DFT results

Calculations on the (001) surface of K2Nb5O9 (P4/mmm) with DFT-r2SCAN yield an E_surf of 0.95 J m⁻².

Calculations on a (010)-oriented BeRuFe3V2Si surface (No. 25) (no spin) with DFT-r2SCAN yield an E_surf of 3.17 J m⁻².

With DFT-r2SCAN, we obtain for the (213) surface of AgBiF4 (I41/amd) an E_surf of 0.38 J m⁻².

With r2SCAN+rVV10, we obtain for a (20-23)-oriented Zr3Sc2S5 surface (No. 187) an E_surf of 1.65 J m⁻².

With DFT-r2SCAN, we obtain for a (211)-oriented Hg2AgTlSi2O2F12 surface (No. 1) (remark: may be polar) an E_surf of 0.42 J m⁻².

Calculations on a (111)-oriented InCr2Ti4Ge surface (No. 115) with DFT-r2SCAN yield an E_surf of 1.82 J m⁻².

With DFT-r2SCAN, we obtain for the (012) surface of MoMn4Fe3 (Fmmm) an E_surf of 2.24 J m⁻².

With DFT-r2SCAN, we obtain for the (20-23) surface of CuReN2 (P63/mmc) (remark: may be polar) an E_surf of 2.54 J m⁻².

With r2SCAN+rVV10, we obtain for a (001)-oriented SnGeS3 surface (No. 11) an E_surf of 0.16 J m⁻².

Calculations on the (10-14) surface of Li6LaAs3 (R-3m) with DFT-r2SCAN yield an E_surf of 0.61 J m⁻².

With DFT-r2SCAN, we obtain for a (101)-oriented RuCo8BaSi4 surface (No. 140) an E_surf of 1.72 J m⁻².

Calculations on a (11-22)-oriented BeMn3Nb2 surface (No. 194) with DFT-r2SCAN yield an E_surf of 2.39 J m⁻².